DFT results

InGaZnO₄ in a low-density amorphous state at 4.75 g/cm³, O atom (bonded to 3 In and 1 Zn at 2.04 to 2.20 Å), non-defective cell, melt-quench realization 5 | HSE06 on r2SCAN geometries (remark: such values missed their lab check; a learned potential made the glass) | quadrupole coupling C_Q of ¹⁷O -1.19 MHz
α-quartz silica, B–H complex (B_{Si}–Hᵢ), charge 0, atom: O with 2 Si at 1.63 Å, 2.3 Å from the defect | PBEsol ΔSCF on r2SCAN geometries (remark: such values missed their lab check) | core-level O 1s binding-energy shift (relative to the perfect crystal) 0.22 eV
gas-phase reaction Ir(guan)3 → Ir(guan)2 + guan, guan: N,N'-diisopropyl-2-dimethylamidoguanidinato | a collision-limit estimate on r2SCAN-D4//PBE0-D3(BJ) (remark: not checked against measurements) | log10 of an upper bound on the high-pressure rate constant in s⁻¹ (200 °C) -4.3 | log10 of an upper bound on the high-pressure rate constant in s⁻¹ (300 °C) 0.5 | log10 of an upper bound on the high-pressure rate constant in s⁻¹ (400 °C) 3.9
aluminum antimonide, Sn incorporated on the Al sublattice (Sn_{Al}), charge state +1, free-carrier scattering neglected, defect concentration 1 × 10²⁰ cm⁻³, T = 300 K, RTA | r2SCAN + T-matrix and Boltzmann transport (remark: this method missed its lab check on dopants that give free carriers; the defect's scattering is probably a little low) | phonon frequency (below which 50% of the heat is carried) 1.5 THz | phonon mean free path (below which 50% of the heat is carried) 190 nm
CuAu-I ordered InGaAs2 (space group P-4m2), vacancy of In, an ordered alloy, in its lowest form at each charge | r²SCAN (remark: not checked against measurements) | relaxation volume (charge -2, Fermi level at the valence band top) -26.5 Å³ | relaxation volume (charge -2, Fermi level at the conduction band bottom) -57.2 Å³ | slope of the formation energy with tensile biaxial strain in the (001) plane (charge -2, Fermi level at the valence band top) 239 meV/% | slope of the formation energy with tensile strain under uniaxial stress along [100] of the tetragonal cell (charge -2, Fermi level at the valence band top, minimum over orientations) 79 meV/% | slope of the formation energy with tensile strain under uniaxial stress along [100] of the tetragonal cell (charge -2, Fermi level at the valence band top, maximum over orientations) 157 meV/%
Si(111), with one H on each top Si atom, etch step (*Si)3Si• + CF4(g) → (*Si)3SiF + CF3(g) (the dangling bond taking F from CF4), 1.15 nm² cell | HSE06-D3(BJ)//r2SCAN+rVV10 with a ωB97M-V cluster correction (remark: not checked against measurements) | adsorption energy before reaction (negative if bound) -0.11 eV | reaction energy (from the separated reactants to the separated products) -0.21 eV | reaction energy (from the separated reactants to the adsorbed products, before desorption) -0.35 eV | desorption energy of the gaseous product 0.15 eV
Cl at the Σ9 symmetric tilt GB in bcc Mo with boundary plane (114) and tilt axis [1-10], interstitial segregant, 4.75 atoms/nm² of boundary | r2SCAN + Landauer transport (remark: this method missed its lab check on pure metals' clean boundaries; the solute changed the boundary's structure) | specific resistance added to the clean boundary's 0.251 fΩ m² | specific resistance 1.14 fΩ m² | mean electron reflection probability 58.4 % | Landauer conductance per area 0.5115 ×10¹⁵ S/m²
tetragonal diplatinum silicide (space group No. 139), Pt-on-Si antisite (Pt_{Si}) | PBEsol + defect scattering theory (remark: not checked against measurements; spin-orbit coupling would change it) | residual resistivity in the dilute limit (averaged over directions) 22.5 μΩ cm per at.%
reaction Co(CH3NC(CH3)NCH2)(Me-amd)* → Co(Me-amd)* + CH3NC(CH3)NCH2* on Co(0001), Me-amd: N,N'-dimethylacetamidinate | harmonic transition-state theory on optB88-vdW//rev-vdW-DF2 (remark: the same calculation in rev-vdW-DF2 missed its lab check on barriers) | log10 of the forward rate constant in s⁻¹ (200 °C) 4.9 | log10 of the forward rate constant in s⁻¹ (300 °C) 6.6 | log10 of the forward rate constant in s⁻¹ (400 °C) 7.7 | log10 of the backward rate constant in s⁻¹ (300 °C, per site at unit coverages) 4.2
bare W(110), O atom (bonded to C, and to 2 W of the surface) of intact adsorbed CO2, coverage 0.88 per nm² | RPBE ΔSCF on r2SCAN+rVV10 geometries (remark: not checked against measurements; at best metastable, as a reacted form is lower) | core-level O 1s binding-energy shift (relative to O bonded to C in gaseous CO2, after adding the adsorbate-free surface's work function) -5.23 eV
amorphous ternary oxide containing indium and gallium in a mole ratio of 1 to 5, O atom (bonded to 1 In and 2 Ga at 1.84 to 2.19 Å), non-defective cell, melt-quench realization 1 | LAK on r2SCAN geometries (remark: such values missed their lab check; a learned potential made the glass) | quadrupole coupling C_Q of ¹⁷O 4.54 MHz
RuCp2 adsorbed on amorphous HfO2 with 6.7 OH per nm², non-dissociative adsorption, θ = 0.84 nm⁻² | rev-vdW-DF2//r2SCAN+rVV10 (remark: not checked against measurements; one small patch, and a learned potential made the glass) | adsorption energy (negative if bound) -0.86 eV
gaseous TiMe | ωB97M(2)//PBE0-D3(BJ) | energy of the broken-symmetry doublet relative to the quartet 26.9 kJ/mol
polar orthorhombic (Pca21) HfO₂ with Lu on 12.5% of the cation sites and Nb on 12.5% of the cation sites, no applied stress, one quasirandom Hf₂₄Lu₄Nb₄O₆₄ supercell, single-domain homogeneous reversal by way of the T phase (P4_2/nmc) | r2SCAN+rVV10 (remark: this method missed its lab check; real films switch at far lower fields) | intrinsic coercive field from the path's steepest slope (forward) 13.4 MV/cm | intrinsic coercive field from the path's steepest slope (backward) 15.2 MV/cm
amorphous Al2O3 with 7.2 OH per nm², inhibitor layer of chlorotrimethylsilane (bound by SiMe3Cl + H* → SiC3H9* + HCl), 1.11 nm² cell | HSE06-D3(BJ)//r2SCAN+rVV10 (remark: r2SCAN+rVV10 missed its lab check on layers' densities and losses; one patch of a glass that a learned potential made; the slab has a lower form) | saturation coverage (until sites run out or further molecules gain over 0.5 eV less than the first) 2.7 molecules per nm²
bare Cu(100) surface, ordered monolayer of the phosphonic acid C4H11O3P (R-PO(OH)2 → RPO3* + H2, R = butyl), 5.26 molecules/nm², 2 per cell | rev-vdW-DF2 (remark: this kind of calculation missed its lab check; such tilts were far too large) | mean tilt of the tails from the surface normal 36 degrees
gas-phase dissociation SiH2(iBu) → SiH2 + iBu | ωB97M-V//ωB97X-D3(BJ) (remark: not checked against measurements) | bond dissociation energy at 0 K 2.53 eV
a-InGaZnO (In:Ga:Zn = 4:2:3), O atom (neighbours Ga at 1.91 Å (which has 4 O), Zn at 2.03 Å (4 O), In at 2.11 Å (4 O), In at 2.22 Å (5 O); 2.43 Å from the defect) at an O vacancy (charge +2; the missing O was bonded to 2 In, 1 Ga and 1 Zn; nearest metals In at 2.0 Å, Zn at 2.3 Å, Ga at 2.3 Å, In at 2.7 Å and In at 3.4 Å) | r²SCAN (remark: not checked against measurements; a learned potential made the glass; the structure isn't a minimum in HSE06; without the cell's charged background, about 0.2 eV higher per unit of positive charge; with the core hole its sign may differ) | initial-state O 1s binding-energy shift (relative to its element's mean in the defect-free film) 0.78 eV | initial-state O 1s binding-energy shift (relative to the same atom without the defect) 0.59 eV
β-silicon nitride, Al–vacancy complex (Al_{Si}–v_{N}), charge +1, spin 1/2, on the N site with 3 Si at a mean 1.73 Å, about Cs symmetry, nucleus: Al with 3 N at 1.77 Å, part of the defect, 3.46 Å from the atom with the most spin | PBEsol on HSE06 geometries (remark: this charge is never the stable one; the isotropic part lacks core polarization) | isotropic ²⁷Al hyperfine coupling a 19.4 MHz | axial ²⁷Al hyperfine coupling b (A∥ = a + 2b) 4.05 MHz
substitutional Sb on the S site in freestanding 1T-SnS₂ monolayer | r2SCAN+rVV10 (remark: a further charge may be stable) | most stable charge with Fermi level in mid gap 0.00 e
the reaction CH3CH2CHC* → CH3CHCHC* + H* on Ru(10-11) | RPBE//rev-vdW-DF2 | activation barrier from the adsorbed reactant 0.36 eV
Si in place of C close to the boundary between the SiO₂ film and the 4H-SiC(11-20) substrate, 0.3 Å into the 4H-SiC from interface 2, at a site bonded to 1 O + 3 Si | HSE (remark: one site in one model; this method missed its lab check) | isotropic Si-29 hyperfine coupling of the atom with the most spin (charge state +1) -281.9 MHz
conversion of CH₃C(O)OOH and SiHF(SiH₃)₂ to CH₃COOH and SiHF(SiH₃)(OSiH₃) in an aqueous medium, solutes in molecular (undissociated) form, 1 M in pure water, implicit solvation only | r2SCAN-D4/SMD//B3LYP-D4 (remark: checked against only a few measurements) | Gibbs energy of reaction at 25 °C -509.1 kJ/mol
reaction SiH* → H* + Si* on Si-terminated TiSi(210) (axes b < c < a) | RPBE//rev-vdW-DF2 (remark: not checked against measurements) | reaction energy (each species adsorbed separately) -0.06 eV